1. Mg7In3 (space group No. 12): r2SCAN meta-GGA single-crystal elastic constant C11 76.3 GPa, single-crystal elastic constant C12 28.8 GPa, single-crystal elastic constant C13 31.5 GPa, single-crystal elastic constant C22 74.9 GPa, single-crystal elastic constant C23 30.0 GPa, single-crystal elastic constant C33 74.3 GPa
2. SrPdGa2 (space group No. 63): r2SCAN meta-GGA single-crystal elastic constant C44 20.2 GPa, single-crystal elastic constant C55 44.6 GPa, single-crystal elastic constant C66 17.5 GPa
3. C14H13N5OZn (space group No. 2): r2SCAN+rVV10 single-crystal elastic constant C45 -0.7 GPa, single-crystal elastic constant C46 -1.6 GPa, single-crystal elastic constant C56 -0.1 GPa
4. Cs3SbO3 (space group P213): r2SCAN+rVV10 single-crystal elastic constant C11 28.6 GPa, single-crystal elastic constant C12 19.8 GPa, single-crystal elastic constant C44 12.4 GPa
5. La8RuAl2 (space group No. 12): r2SCAN meta-GGA single-crystal elastic constant C11 61.4 GPa, single-crystal elastic constant C12 29.1 GPa, single-crystal elastic constant C13 29.5 GPa, single-crystal elastic constant C22 65.6 GPa, single-crystal elastic constant C23 29.8 GPa, single-crystal elastic constant C33 73.4 GPa
6. SrSc4Zn5 (space group P4/mmm): r2SCAN meta-GGA single-crystal elastic constant C11 97.9 GPa, single-crystal elastic constant C12 52.0 GPa, single-crystal elastic constant C13 47.8 GPa, single-crystal elastic constant C33 110 GPa, single-crystal elastic constant C44 52.8 GPa, single-crystal elastic constant C66 65.5 GPa
7. Y4Ga12Al (space group No. 229): r2SCAN meta-GGA single-crystal elastic constant C11 97.1 GPa, single-crystal elastic constant C12 66.4 GPa, single-crystal elastic constant C44 34.8 GPa
8. pyrite-type zinc diselenide (space group No. 205): r2SCAN meta-GGA single-crystal elastic constant C11 90.1 GPa, single-crystal elastic constant C12 54.7 GPa, single-crystal elastic constant C44 43.4 GPa
9. C16H6CuN8 (space group No. 2): r2SCAN+rVV10 single-crystal elastic constant C24 4.1 GPa, single-crystal elastic constant C25 1.2 GPa, single-crystal elastic constant C26 -3.0 GPa, single-crystal elastic constant C34 -0.4 GPa, single-crystal elastic constant C35 0.8 GPa, single-crystal elastic constant C36 1.0 GPa
10. Ca3Rh2Bi4 (space group No. 12): r2SCAN+rVV10 single-crystal elastic constant C11 69.0 GPa, single-crystal elastic constant C12 52.3 GPa, single-crystal elastic constant C13 36.6 GPa, single-crystal elastic constant C22 98.7 GPa, single-crystal elastic constant C23 37.1 GPa, single-crystal elastic constant C33 68.9 GPa
11. YMnF7 (space group P21/c): r2SCAN+U single-crystal elastic constant C46 -19.8 GPa
12. Ba2Pd2Ga3 (space group No. 12): r2SCAN meta-GGA single-crystal elastic constant C11 91.1 GPa, single-crystal elastic constant C12 46.5 GPa, single-crystal elastic constant C13 29.9 GPa, single-crystal elastic constant C22 100 GPa, single-crystal elastic constant C23 53.3 GPa, single-crystal elastic constant C33 92.4 GPa